First-principles data

* a-InGaZnO$_4$ at a low density of 5.24 g/cm³, Ga atom (bonded to 4 O; 3.99 Å from the defect) at an O vacancy (charge 0; the missing O was bonded to 2 Ga and 1 Zn; nearest metals Zn at 1.4 Å, Ga at 1.7 Å, Ga at 2.8 Å, Ga at 3.6 Å and In at 3.7 Å): LAK on r2SCAN geometries (remark: such values missed their lab check; a learned potential made the glass) nuclear quadrupole coupling constant C_Q of ⁷¹Ga -12.1 MHz